6H-cadmium diiodide [P3̄m1, #164], nanosheet, 1 layer by r²SCAN+D3(BJ) → EA 3.7 eV
CrCl3 [C2/m], sheet, 1 layer by vdW-DF → EA 5.2 eV
CaZn₂Sb₂ (calcium zinc antimonide), slab model of the (101̄1) surface, about 14 Å thick by vdW-DF-cx → EA 3.5 eV
SnSi3 [R3m], (11-20) surface, 4.1 Å film, hydrogen-capped by DFT (r2SCAN) → EA 3.0 eV
Sn₂GeSe₆, nanosheet by DFT (PBE) → EA 5.4 eV
monoclinic Hf₃SSe₃Te₂ [Cm, #8], nanosheet, 2 layers by rev-vdW-DF2 (remark: doubtful) → EA 5.0 eV
monoclinic ordered HfS₀.₅Se₁.₅ [Pm, #6], nanosheet, 3 layers by HSE06@PBE → EA 4.8 eV
β-NaFeO2-type magnesium silicon nitride, (010)-oriented surface, 6.5 Å film by DFT (LDA) → EA 2.8 eV